crystal & case & theory & remark & result \\
\hline
interstitial N at the coincidence interface of Pnma NiSi(010) with Ta-terminated WC-type TaN(0001) & one solute atom per 1.42 nm², matched at 5:19 surface cells, rotated by 7.4°, TaN strained by 3.5% and -3% & GGA-PBEsol & the same calculation in r2SCAN missed its lab check; an idealized interface, with no sites tried inside the TaN; the conductor would break within itself first & Rice-Wang change in work of separation per solute atom, solute on the NiSi fracture surface (negative if embrittling) 0.26 eV \\
Mn in place of Sc at the Al3Sc(111) / TaN(0001) (WC-type, Ta-terminated) coincidence interface & one solute atom per 0.87 nm², matched at 1:4 surface cells, rotated by 0°, TaN strained by -1.6% and -1.6% & r²SCAN & this method missed its lab check; an idealized interface, with no sites tried inside the TaN; the host has moments that may be an artifact; the conductor would break within itself first & Rice-Wang change in work of separation per solute atom, solute on the TaN fracture surface (negative if embrittling) 1.41 eV; change in ideal work of separation per unit area on solute segregation, solute remaining on the TaN surface 0.26 J m⁻² \\
Ag at the Σ3 (112)[1-10] symmetric tilt grain boundary in bcc W & one solute atom per 0.74 nm² & GGA-PBEsol & only its sign in r2SCAN was checked against measurements & Rice-Wang ΔW_sep per solute, no solute migration to a better surface site after cleavage (< 0 embrittling) -1.69 eV \\
Sn at the coincidence interface of Ru(0001) with Ta-terminated WC-type TaN(0001) & one solute atom per 1.01 nm², matched at 16:13 surface cells, rotated by 13.9°, TaN strained by 2.2% and 2.2% & GGA-PBEsol & the same calculation in r2SCAN missed its lab check; an idealized interface, with no sites tried inside the TaN; the conductor would break within itself first & effect of solute on work of separation, per solute atom, Rice-Wang (positive = cohesion-enhancing, negative = embrittling), Ru-side fracture surface carrying the solute -2.07 eV \\
fcc Cu Σ19(331)[1-10] STGB containing a solute W atom & one solute atom per 1.11 nm² & r²SCAN & only its sign was checked against measurements & Rice-Wang embrittlement energy per solute atom, signed negative for embrittlers and positive for cohesion enhancers, solute at its lowest-energy site on either fracture surface 0.20 eV; ΔW_sep per unit area with the solute on its preferred fracture surface, at the most stable site 0.03 J m⁻² \\
Co substituting for Al at the coincidence interface of RuAl(110) with Si-terminated 3C-SiC(111) & one solute atom per 1.64 nm², matched at 13:20 surface cells, rotated by 16.1°, SiC strained by 0.8% and -1.3% & r²SCAN & this method missed its lab check; an idealized interface, with no sites tried inside the SiC & Rice-Wang change in work of separation per solute atom, solute on the RuAl fracture surface (negative if embrittling) 0.54 eV; change in ideal work of separation per unit area on solute segregation, solute remaining on the RuAl surface 0.05 J m⁻² \\
Co substituting for Si at the coincidence interface of tetragonal MoSi2(110) with Ti-terminated TiN(111) & one solute atom per 0.71 nm², matched at 4:9 surface cells, rotated by 0.1°, TiN strained by 0.9% and 0.6% & RPBE & the same calculation in r2SCAN missed its lab check; an idealized interface, with no sites tried inside the TiN; the conductor would break within itself first & Rice-Wang change in work of separation per solute atom, solute on the MoSi2 fracture surface (negative if embrittling) -0.67 eV \\
Ti substituting for Si at the (111) twin boundary in MnP-type NiSi & one solute atom per 1.14 nm² & RPBE & not checked against measurements; the cut leaves faces that lie above the crystal's plain ones & Rice-Wang ΔW_sep per solute, no solute migration to a better surface site after cleavage (< 0 embrittling) -0.23 eV \\
carbon at the coherent interface between copper (111) and bilayer hexagonal BN & one solute atom per 0.66 nm², matched at 1:1 surface cells, rotated by 0°, BN strained by 0.7% and 0.7% & RPBE+D4 & the same calculation in r2SCAN missed its lab check; an idealized interface, with no sites tried inside the BN; includes a transfer of charge that parted faces wouldn't have & Rice-Wang change in work of separation per solute atom, solute on the BN fracture surface (negative if embrittling) 4.02 eV \\
niobium at the coincidence-lattice interface of copper (111) with the nitrogen-terminated (111) face of TiN & one solute atom per 0.66 nm², matched at 4:3 surface cells, rotated by 30°, TiN strained by -2.4% and -2.4% & GGA-PBEsol & the same calculation in r2SCAN missed its lab check; an idealized interface, with no sites tried inside the TiN; may depend strongly on the coverage; the two sides sheared, so it depends on the coverage & Rice-Wang change in work of separation per solute atom, solute on the TiN fracture surface (negative if embrittling) -1.53 eV \\
Ru substituting for Si at the coincidence interface of C54 TiSi2(001) with Si-terminated 3C-SiC(111) & one solute atom per 0.59 nm², matched at 3:7 surface cells, rotated by 10.7°, SiC strained by 1.6% and 1%, with a the shortest axis and c the longest & RPBE & the same calculation in r2SCAN missed its lab check; an idealized interface, with no sites tried inside the SiC; may depend strongly on the coverage & Rice-Wang change in work of separation per solute atom, solute on the TiSi2 fracture surface (negative if embrittling) 0.95 eV \\
B substituting for Si at the metastable form of the coincidence interface of Si-terminated NiSi2(111) with N-terminated TiN(111) & one solute atom per 0.88 nm², matched at 7:12 surface cells, rotated by 10.9°, TiN strained by -2.8% and -2.8% & r²SCAN & this method missed its lab check; an idealized interface, with no sites tried inside the TiN; the clean interface may be only metastable; the fracture surfaces are metastable; the conductor would break within itself first & Rice-Wang change in work of separation per solute atom, solute on the TiN fracture surface (negative if embrittling) -0.97 eV; change in ideal work of separation per unit area on solute segregation, solute remaining on the TiN surface -0.18 J m⁻² \\
Cu in an interstitial site at the (10-11) twin boundary of WC-structured TaN & one solute atom per 0.90 nm² & RPBE & not checked against measurements & Rice-Wang embrittlement energy per solute atom, signed negative for embrittlers and positive for cohesion enhancers, solute at its lowest-energy site on either fracture surface -4.31 eV \\
Mg solute at the CSL-matched Mo(110)‖Ti(0001) interface & one solute atom per 1.05 nm², matched at 15:14 surface cells, rotated by 0.4°, Ti strained by 1.4% and -0.6% & RPBE & the same calculation in r2SCAN missed its lab check; an idealized interface, with no sites tried inside the Ti; the partner has distorted; a lower, rearranged form isn't counted; the host has moments that may be an artifact & effect of solute on work of separation, per solute atom, Rice-Wang (positive = cohesion-enhancing, negative = embrittling), Mo-side fracture surface carrying the solute -1.22 eV \\
(21-31) twin in hcp Ru doped with Cl at the boundary & one solute atom per 0.93 nm² & RPBE & only its sign in r2SCAN was checked against measurements & Rice-Wang ΔW_sep per solute, no solute migration to a better surface site after cleavage (< 0 embrittling) -3.62 eV \\
Cu substituting for Si at the Σ5 (210)[001] symmetric tilt grain boundary in fluorite NiSi2 & one solute atom per 1.30 nm² & r²SCAN & not checked against measurements; the fracture surfaces are metastable; a lower, rearranged form isn't counted; the cut leaves faces that lie above the crystal's plain ones & Rice-Wang embrittlement energy per solute atom, signed negative for embrittlers and positive for cohesion enhancers, solute at its lowest-energy site on either fracture surface 0.59 eV; ΔW_sep per unit area with the solute on its preferred fracture surface, at the most stable site 0.07 J m⁻²; free surface segregation energy E_seg (bulk NiSi2 substitutional reference, solute in its lowest-energy site on either fracture surface, exothermic negative) 0.66 eV \\
Zr on the Hf sublattice at the (110) twin boundary of monoclinic HfO2 & charge 0, one solute atom per 1.15 nm² & r²SCAN & not checked against measurements; the cut leaves faces that lie above the crystal's plain ones & Rice-Wang embrittlement energy per solute atom, signed negative for embrittlers and positive for cohesion enhancers, solute at its lowest-energy site on either fracture surface -0.16 eV; ΔW_sep per unit area with the solute on its preferred fracture surface, at the most stable site -0.02 J m⁻²; free surface segregation energy E_seg (bulk HfO2 substitutional reference, solute in its lowest-energy site on either fracture surface, exothermic negative) -0.19 eV \\
interstitial H at the coincidence interface of Al3Sc(111) with N-terminated wurtzite AlN(000-1) & one solute atom per 1.16 nm², matched at 4:13 surface cells, rotated by 13.9°, AlN strained by 3.2% and 3.2% & r²SCAN & this method missed its lab check; an idealized interface, with no sites tried inside the AlN; on the faces it's nearly two separate defects; the conductor would break within itself first; the fracture surfaces are metastable; includes a transfer of charge that parted faces wouldn't have & Rice-Wang change in work of separation per solute atom, solute on the AlN fracture surface (negative if embrittling) -2.09 eV; change in ideal work of separation per unit area on solute segregation, solute remaining on the AlN surface -0.29 J m⁻² \\
Si substituting for Ru at the coincidence interface of RuAl(110) with Ti(0001) & one solute atom per 1.26 nm², matched at 10:18 surface cells, rotated by 5.3°, Ti strained by -2.2% and -4.2% & RPBE & the same calculation in r2SCAN missed its lab check; an idealized interface, with no sites tried inside the Ti; the conductor would break within itself first & Rice-Wang change in work of separation per solute atom, solute on the RuAl fracture surface (negative if embrittling) -1.29 eV \\
Zr at the Ta-terminated Cu(111)/B1-TaN(111) coincidence interface & one solute atom per 0.72 nm², matched at 13:9 surface cells, rotated by 13.9°, TaN strained by -2.3% and -2.3% & r²SCAN & this method missed its lab check; an idealized interface, with no sites tried inside the TaN; the partner has distorted; the conductor would break within itself first & Rice-Wang change in work of separation per solute atom, solute on the TaN fracture surface (negative if embrittling) -0.29 eV; change in ideal work of separation per unit area on solute segregation, solute remaining on the TaN surface -0.06 J m⁻² \\
B substituting for Si at the coincidence interface of tetragonal MoSi2(110) with N-terminated WC-type TaN(0001) & one solute atom per 0.71 nm², matched at 4:9 surface cells, rotated by 0.1°, TaN strained by 2.8% and 2.5% & r²SCAN & this method missed its lab check; an idealized interface, with no sites tried inside the TaN; the host has moments that may be an artifact; the fracture surfaces are metastable & Rice-Wang change in work of separation per solute atom, solute on the TaN fracture surface (negative if embrittling) -0.26 eV; change in ideal work of separation per unit area on solute segregation, solute remaining on the TaN surface -0.06 J m⁻² \\
Ti-doped Σ13 (510)[001] symmetric tilt grain boundary in fcc Al & one solute atom per 1.22 nm² & RPBE & only its sign in r2SCAN was checked against measurements; may depend on the cell's size & Rice-Wang embrittlement energy per solute atom, signed negative for embrittlers and positive for cohesion enhancers, solute at its lowest-energy site on either fracture surface 0.31 eV \\
Mn at the coincidence interface of Ir(111) with bcc Ta(110) & one solute atom per 0.77 nm², matched at 6:5 surface cells, rotated by 19.5°, Ta strained by 0.8% and -1.3% & GGA-PBEsol & the same calculation in r2SCAN missed its lab check; an idealized interface, with no sites tried inside the Ta; the conductor would break within itself first & effect of solute on work of separation, per solute atom, Rice-Wang (positive = cohesion-enhancing, negative = embrittling), Ta-side fracture surface carrying the solute 1.42 eV \\
P substituting for Ru at the Σ7 (321)[-111] symmetric tilt grain boundary in CsCl-type RuAl & one solute atom per 1.00 nm² & r²SCAN & not checked against measurements; the host has moments that may be an artifact & Rice-Wang embrittlement energy per solute atom, signed negative for embrittlers and positive for cohesion enhancers, solute at its lowest-energy site on either fracture surface -1.58 eV; ΔW_sep per unit area with the solute on its preferred fracture surface, at the most stable site -0.25 J m⁻²; free surface segregation energy E_seg (bulk RuAl substitutional reference, solute in its lowest-energy site on either fracture surface, exothermic negative) -2.94 eV \\
Si→Sb substitution at the coincident-site-lattice interface of C54 TiSi2(001) and TaN(0001) (WC type, Ta-terminated) & one solute atom per 1.38 nm², matched at 7:19 surface cells, rotated by 4.2°, TaN strained by -1.2% and -1.8%, with a the shortest axis and c the longest & r²SCAN & this method missed its lab check; an idealized interface, with no sites tried inside the TaN; the host has moments that may be an artifact; the conductor would break within itself first & Rice-Wang change in work of separation per solute atom, solute on the TiSi2 fracture surface (negative if embrittling) -1.27 eV; change in ideal work of separation per unit area on solute segregation, solute remaining on the TiSi2 surface -0.15 J m⁻² \\
Ni substituting for Al at the Σ3 (112)[1-10] symmetric tilt grain boundary in CsCl-type RhAl & one solute atom per 0.87 nm² & GGA-PBEsol & not checked against measurements & Rice-Wang ΔW_sep per solute, no solute migration to a better surface site after cleavage (< 0 embrittling) 0.73 eV \\
Ta substituting for Si at the coincidence interface of Si-terminated CoSi2(111) with two sheets of graphene & one solute atom per 1.10 nm², matched at 3:7 surface cells, rotated by 10.9°, graphene strained by 0.1% and 0.1% & r2SCAN+rVV10 & the same calculation in r2SCAN missed its lab check; an idealized interface, with no sites tried inside the graphene & Rice-Wang change in work of separation per solute atom, solute on the CoSi2 fracture surface (negative if embrittling) 0.03 eV; change in ideal work of separation per unit area on solute segregation, solute remaining on the CoSi2 surface 0.00 J m⁻² \\
substitutional W on Sc sites at the Al3Sc(111)/O-terminated α-quartz SiO2(0001) coincidence interface & one solute atom per 0.87 nm², matched at 3:4 surface cells, rotated by 30°, SiO2 strained by 1.7% and 1.7% & GGA-PBEsol & the same calculation in r2SCAN missed its lab check; an idealized interface, with no sites tried inside the SiO2; the partner has distorted; a lower structure may exist; the conductor would break within itself first; the fracture surfaces are metastable; the bare oxygen-rich face may have a lower form & Rice-Wang change in work of separation per solute atom, solute on the Al3Sc fracture surface (negative if embrittling) 0.14 eV \\
C11b MoSi2 (114)[1-10] symmetric tilt grain boundary containing interstitial O & one solute atom per 0.81 nm² & RPBE & not checked against measurements; the fracture surfaces are metastable & Rice-Wang embrittlement energy per solute atom, signed negative for embrittlers and positive for cohesion enhancers, solute at its lowest-energy site on either fracture surface -2.33 eV \\
Zn at the coincidence interface of Ir(111) with Ta-terminated WC-type TaN(0001) & one solute atom per 1.02 nm², matched at 16:13 surface cells, rotated by 13.9°, TaN strained by 2.7% and 2.7% & GGA-PBEsol & the same calculation in r2SCAN missed its lab check; an idealized interface, with no sites tried inside the TaN; the conductor would break within itself first & Rice-Wang change in work of separation per solute atom, solute on the TaN fracture surface (negative if embrittling) -0.37 eV \\
tungsten substituted for aluminum at the coincidence-site-lattice (CSL) interface of NiAl(110) and Ru(0001) & one solute atom per 0.93 nm², matched at 8:15 surface cells, rotated by 30°, Ru strained by -0.2% and -2.2% & GGA-PBEsol & the same calculation in r2SCAN missed its lab check; an idealized interface, with no sites tried inside the Ru; the conductor would break within itself first & Rice-Wang change in work of separation per solute atom, solute on the NiAl fracture surface (negative if embrittling) 0.37 eV \\
Ag at the Mo(110)/bilayer graphene coincidence interface & one solute atom per 1.12 nm², matched at 16:22 surface cells, rotated by 6.2°, graphene strained by -0.1% and -2.6% & r2SCAN+rVV10 & the same calculation in r2SCAN missed its lab check; an idealized interface, with no sites tried inside the graphene & effect of solute on work of separation, per solute atom, Rice-Wang (positive = cohesion-enhancing, negative = embrittling), Mo-side fracture surface carrying the solute -0.48 eV; Δ(2γ_int), solute on the Mo fracture surface -0.07 J m⁻² \\